Simulation summary

Pb1 Se2 Sr1 (space group I41/amd, no. 141) was studied in r²SCAN+rVV10, where its computed Eg^dir equals 1.84 eV.
Within HSE, Ca3 Mg3 O12 Te2 (space group R3, no. 146) is found to have a computed Eg^dir of 5.14 eV.
Al1 Cu1 Mo2 O8 (space group P-1, no. 2) was studied in HSE, where its computed Eg^dir equals 3.88 eV and its computed band gap in the presence of spin-orbit coupling equals 3.80 eV.
Cl1 F1 N1 Ta1 (space group C2/m, no. 12) was studied in HSE, where its computed Eg^dir equals 3.70 eV and its computed band gap in the presence of spin-orbit coupling equals 3.48 eV.